MnScO$_{3}$ in P2$_{1}$/c, #14 was studied in r²SCAN+U, where its electron band mass equals 2.10 m0.

Within r2SCAN, Ba$_{3}$CrPu$_{2}$O$_{9}$ in P$\bar{3}$m1, #164 is found to have an electron band mass of 17.00 m0.

MgAu2(SO4)4 in Fdd2 was studied in r2SCAN, where its electron band mass equals 12.00 m0.

Cs$_{2}$CuPuI$_{6}$ in C2/m, #12 was studied in r²SCAN+rVV10, where its electron band mass equals 18.00 m0.

LaY$_{3}$Cr$_{4}$O$_{12}$ in Pm, #6 was studied in r²SCAN+U, where its electron band mass equals 1.30 m0.

LuAl(BO$_{3}$)$_{2}$ in R$\bar{3}$, #148 was studied in r2SCAN, where its electron band mass equals 1.50 m0.

Tl$_{2}$MnUCl$_{8}$ in P2/m, #10 was studied in r²SCAN+U+rVV10, where its electron band mass equals 12.00 m0.

Within r²SCAN+rVV10, Tl$_{2}$HoErSe$_{4}$ in P2/m, #10 is found to have an electron band mass of 0.87 m0.